First-principles data

Q: What does RPBE on rescaled rev-vdW-DF2 geometries give for Sn substituting for one Ta atom at a depth of 1.3 Å in Al-terminated Al3Ta(110) (Sn moves off-site on relaxation) (remark: the same calculation in rev-vdW-DF2 missed its lab check on pure metals)?
A: The substitutional defect formation energy with chemical potentials from solid α-Sn and solid Ta is 1.63 eV and the solute segregation energy (zero at the corresponding site 4.0 Å deep, negative where this site is more stable) is -1.14 eV.

Q: What does HSE06 (partly with r2SCAN force constants) + T-matrix and Boltzmann transport give for Cr on In's site in bixbyite In2O3 [Ia-3] (C2-symmetric In site, charge +1, 2 unpaired electrons, no free-carrier scattering, 1e20 defects/cm³) (remark: the same calculation in r2SCAN missed its lab check on dopants that give free carriers; the defect's scattering is probably a little low; leaves out scattering by the defect's spin or reorientation)?
A: The drop in κ_lat at T = 300 K is 6.3 % and the added lattice thermal resistivity Δ(1/κL) at 300 K is 5.3 m K/kW.